{"formula": "tantalum metal", "sg": "Im3̄m, no. 229", "case": "Sn in dilute solid solution", "xc": "r²SCAN", "solution energy of Sn on the Ta site [eV]": -0.32, "E_sol(Sn_Ta) at the solubility limit [eV]": 0.55, "change in supercell volume on replacing one tantalum atom with tin [Å^3]": 2.8}